First-principles data

Formula  Symmetry  Case  Method  Remark  Binding energy to the dislocation in charge state 0 (positive = attractive) [eV]
GaAs  F-43m  P on As's site at the Ga core of the perfect 60° dislocation, Burgers vector 1/2⟨110⟩, line along ⟨110⟩, glide plane (111), core structure: glide set, with a 5/7 ring and a single period, one defect per 16.0 Å of line  HSE06 on r2SCAN geometries  the same calculation in r2SCAN missed its lab check in Si  0.13